Computed values

crystal  symmetry  functional  remark  highest zone-center phonon [cm⁻¹]
rhombohedral ZnAgF6  R-3  DFT-r2SCAN  without LO-TO splitting  566
trigonal HgCsBr3  P3_121  r2SCAN+rVV10  without LO-TO splitting  214
monoclinic MgGeSe3  P2_1/m  r2SCAN+rVV10  has imaginary modes; without LO-TO splitting  332
monoclinic Ca4BaTe5  C2/m  r2SCAN+rVV10  without LO-TO splitting  199
Sr4Sn3O10  I4/mmm  DFT-r2SCAN  without LO-TO splitting  762
CuInO(PO4)  Pnma  DFT-r2SCAN  without LO-TO splitting  1141
tetragonal MnCaSb2  P4/nmm  r2SCAN+rVV10  has imaginary modes; without LO-TO splitting  219
Cs2LiNd(BO3)2  Pbcm  DFT-r2SCAN  without LO-TO splitting  1351
tetragonal PaCl4  I4_1/amd  r2SCAN+rVV10  without LO-TO splitting  325
tetragonal Ga2Te5  I4/m  r2SCAN+rVV10  without LO-TO splitting  235
triclinic SrZrP2O8  P-1  DFT-r2SCAN  without LO-TO splitting  1207
hexagonal PrO3H3  -  DFT-r2SCAN  without LO-TO splitting  3801